Measurements on Ni (fcc, Fm-3m) find a mean surface energy of 2.27 J/m² (best value, extrapolated to 0 K). According to LDA, the (0001) surface of hcp Ni [P63/mmc] (4.0 Å film) has a γ_surf of 2.4 J/m^2.
According to PBEsol, the (11-20) surface of TaCu [R-3m] (5.5 Å film) has a γ_surf of 2.2 J/m^2.
According to PET-OMat-S (machine-learned potential), the (100) surface of NaZnSb [P4/nmm] (6.6 Å film) has a γ_surf of 0.3 J/m^2.
At the PBE level, the (100) surface plane of CdHfAs₂O₈ [I4̄m2] (10.3 Å thin film) (remark: doubtful: it includes the strain energy of another functional's geometry) shows a γ_surf of 0.4 J/m^2.
According to PBEsol, the (112̄0) surface plane of BaZrPI [R3m] (4.1 Å thin film) has a γ_surf of 0.7 J/m^2.
At the r2SCAN+rVV10 level, the (001) surface plane of NbPS [Immm] (11.9 Å thin film) (remark: doubtful: it includes the strain energy of another functional's geometry) shows a γ_surf of 1.5 J/m^2.
At the MACE-MPA-0 (machine-learned potential) level, the (101̄0) surface plane of CuZn [R3̄m] (6.0 Å thin film) shows a γ_surf of 1.0 J/m^2.
According to PBE, the (112̄0) surface plane of PbSnSSe [R3m] (6.3 Å thin film) (remark: doubtful: it includes the strain energy of another functional's geometry) has a γ_surf of 0.4 J/m^2.
At the SCAN level, the (112̄0) surface plane of Na₂PtC₂ [P3̄m1] (9.1 Å thin film) (remark: doubtful: it includes the strain energy of another functional's geometry) shows a γ_surf of 0.5 J/m^2.
At the SevenNet-0 (machine-learned potential) level, the (10-10) surface of Mg2ZnO3 [P-3m1] (10.3 Å film) shows a γ_surf of 2.3 J/m^2.
According to LDA, the (112̄0) surface plane of GaAlPSb [R3m] (8.3 Å thin film) (remark: doubtful: it includes the strain energy of another functional's geometry) has a γ_surf of 0.7 J/m^2.
According to LDA, the (110) surface plane of TiWRu₂ [P4/mmm] (12.5 Å thin film) (remark: doubtful: it includes the strain energy of another functional's geometry) has a γ_surf of 2.9 J/m^2.